Compound; System; Theory; Remark; ¹⁷O quadrupole coupling constant (C_Q) [MHz]
low-density non-crystalline InGaZnO₄ (mass density 5.24 g/cm³); O atom (bonded to 3 In and 1 Ga at 1.93 to 2.33 Å), sample 5, generated by quenching, no defect introduced; LAK on r2SCAN geometries; "such values missed their lab check; a learned potential made the glass"; -2.27